First-principles data

Na3AgPdPtSe4 [Pmn21] by r2SCAN+rVV10 => net moment 0.00 μB per atom
BiCu₅Y₂ [Amm2] by r²SCAN => net moment 0.00 μB per atom